Calculated properties

We ran MACE-MPA-0 (machine-learned potential) on Ir4CuAl3 in P4/mmm, tetragonal and found that its lowest optical-branch frequency at the BZ center (negative for an imaginary mode) is 72.43 cm^-1.